Computed values

| compound | space group | case | functional | remark | Zr 3d core-level binding energy shift from the defect-free crystal [eV] |
|---|---|---|---|---|---|
| monoclinic ZrO2 | P21/c | Ta on Zr's site next to a vacancy of O, charge +1, on the O site with 4 Zr at 2.15 to 2.27 Å, atom: Zr with 6 O at 2.05 to 2.25 Å, 2.2 Å from the defect | HSE06 ΔSCF on r2SCAN geometries | such values missed their lab check, which had only other elements | -0.76 |